First-principles data

Within r2SCAN, Ba2Sr2In3GaAl4 in I4mm is found to have a ΔEf of -0.42 eV per atom.